Computed values

Al3W4N8 [P63/mmc] by DFT (r2SCAN) -> net magnetic moment 0.00 μB per atom
tetragonal GdZr6ReO16 [I422] by DFT (r2SCAN) -> net magnetic moment 0.00 μB per atom